First-principles data

## CoAu$_2$Zn$_5$ (space group I4/mmm, tetragonal)
r2SCAN meta-GGA results
lattice constant a: 3.957 Å
lattice constant c: 14.46 Å
density: 11.44 g/cm³
mean distance to the nearest neighbour: 2.587 Å
shortest distance between two atoms: 2.563 Å

## Rh$_2$Pt (space group P-3m1, trigonal)
r2SCAN meta-GGA results
lattice constant a: 2.723 Å
lattice constant c: 6.663 Å

## InGa$_4$P$_4$Sb (space group Imm2, orthorhombic)
r2SCAN meta-GGA results
lattice constant a: 3.986 Å
lattice constant b: 20.22 Å
lattice constant c: 5.645 Å
density: 4.668 g/cm³
mean distance to the nearest neighbour: 2.410 Å
mean distance from P to its 4 nearest neighbours: 2.409 Å

## Ba$_2$MgAu$_4$Si$_3$ (space group P-4m2, tetragonal)
r2SCAN meta-GGA results
lattice constant a: 4.565 Å
lattice constant c: 10.51 Å

## CaMg$_{11}$Pd (space group P-1, triclinic)
r2SCAN meta-GGA results
lattice constant a: 5.747 Å
lattice constant b: 7.648 Å
lattice constant c: 7.754 Å

## L10 NiPt (space group P4/mmm), Mo substituting for Pt, 1 in 16
r2SCAN meta-GGA results
lattice constant a: 2.704 Å
lattice constant c: 3.573 Å
mean distance from the doped site to its 12 nearest neighbours: 2.614 Å
change in volume per atom: -0.419 %

## stannite Cu$_2$HgGeS$_4$ (space group I-42m, tetragonal), Pb dopant on a Hg site (Pb$_{\mathrm{Hg}}$), 1 in every 4 substituted
r2SCAN meta-GGA results
lattice constant a: 5.603 Å
lattice constant c: 10.34 Å
mean distance from the doped site to its 4 nearest neighbours: 2.773 Å
change in volume per atom: 2.004 %

## anti-CdI2-type Ti$_2$O (space group P-3m1, trigonal), Re dopant on a Ti site (Re$_{\mathrm{Ti}}$), 1 in every 18 substituted
r2SCAN meta-GGA results
lattice constant a: 2.936 Å
lattice constant c: 4.928 Å
mean distance from the doped site to its 3 nearest neighbours: 2.396 Å
change in volume per atom: 1.316 %

## K$_2$SrSnBr$_6$ (space group R3, rhombohedral), Te dopant on a Br site (Te$_{\mathrm{Br}}$) (site 2 of 2), 8.33% Te-doped
r2SCAN meta-GGA results
lattice constant a: 8.069 Å
lattice constant c: 20.23 Å
mean distance from the doped site to its 4 nearest neighbours: 3.265 Å
change in volume per atom: 0.203 %

## KS (space group P-62m, hexagonal), P dopant on a S site (P$_{\mathrm{S}}$) (site 1 of 2), 1 in every 18 substituted
r2SCAN meta-GGA results
lattice constant a: 8.526 Å
lattice constant c: 5.860 Å
mean distance from the doped site to its nearest neighbour: 2.111 Å
change in volume per atom: 0.779 %

## Ta3W3Mo2 (space group Amm2), V substituting for Ta (next to 2 Mo, 2 Ta and 4 W), 1 in 12
r2SCAN meta-GGA results
lattice constant a: 4.521 Å
lattice constant b: 9.046 Å
lattice constant c: 6.385 Å
mean distance from the doped site to its 8 nearest neighbours: 2.734 Å
change in volume per atom: -0.804 %

## chalcopyrite CdSnP$_2$ (space group I-42d, tetragonal), Pt dopant on a Sn site (Pt$_{\mathrm{Sn}}$), 1 in every 8 substituted
r2SCAN meta-GGA results
lattice constant a: 5.934 Å
lattice constant c: 11.37 Å
mean distance from the doped site to its 4 nearest neighbours: 2.308 Å
change in volume per atom: -1.943 %

## TeO$_2$ (space group P2$_1$2$_1$2$_1$, orthorhombic), Ni dopant on a Te site (Ni$_{\mathrm{Te}}$), 12.5% Ni-doped
r2SCAN meta-GGA results
lattice constant a: 4.267 Å
lattice constant b: 5.149 Å
lattice constant c: 8.536 Å
mean distance from the doped site to its 4 nearest neighbours: 1.960 Å
change in volume per atom: -0.623 %

## Zr$_2$CoNi (space group P2$_1$/m, monoclinic)
r2SCAN meta-GGA results
lattice constant a: 5.218 Å
lattice constant b: 4.035 Å
lattice constant c: 6.485 Å
β of the conventional cell: 107.8 °

## CaYAu$_2$Ga$_4$ (space group Amm2, orthorhombic), Mg dopant on a Ca site (Mg$_{\mathrm{Ca}}$), 1 in every 4 substituted
r2SCAN meta-GGA results
lattice constant a: 6.670 Å
lattice constant b: 4.457 Å
lattice constant c: 10.24 Å
mean distance from the doped site to its 17 nearest neighbours: 3.264 Å
change in volume per atom: -0.968 %

## rock-salt ScS (space group Fm-3m, cubic), Zn dopant on a Sc site (Zn$_{\mathrm{Sc}}$), 12.5% Zn-doped
r2SCAN meta-GGA results
lattice constant a: 5.215 Å
mean distance from the doped site to its 6 nearest neighbours: 2.564 Å
change in volume per atom: 0.364 %